Computed values

When orthorhombic potassium cyanide (Pmmn, orthorhombic) is calculated with vdW-DF-cx (remark: in the model cell's axes, which needn't be the real crystal's), the c<sub>11</sub> is 25.4 GPa, the c<sub>12</sub> is 2.4 GPa, the c<sub>13</sub> is 18.0 GPa, the c<sub>33</sub> is 38.1 GPa, the c<sub>44</sub> is 2.5 GPa and the c<sub>66</sub> is 4.1 GPa.